DFT results

r²SCAN predicts that an O atom (bonded to 1 In and 2 Ga at 1.85 to 2.30 Å) in indium gallium oxide (amorphous, 2 In per 1 Ga) (quenched sample no. 5, free of defects) (remark: such values missed their lab check; a learned potential made the glass) has a quadrupole coupling C_Q of ¹⁷O of 5.01 MHz and a field-gradient asymmetry η of 0.43.

HSE06 on r2SCAN geometries gives an O atom (neighbours In at 2.15 Å (which has 5 O), In at 2.17 Å (5 O), In at 2.27 Å (6 O), In at 2.38 Å (6 O); 2.65 Å from the defect) at an O vacancy (charge +2; the missing O was bonded to 4 In; nearest metals In at 2.2 Å, In at 2.4 Å, In at 2.5 Å, In at 2.8 Å and Zn at 3.3 Å) in a-In–Ga–Zn–O with cation ratio In:Ga:Zn = 3:1:1 (remark: such values missed their lab check; a learned potential made the glass; includes a lasting rearrangement of the glass; the sign means little, as η is near 1) a quadrupole coupling C_Q of ¹⁷O of 2.90 MHz and a field-gradient asymmetry η of 1.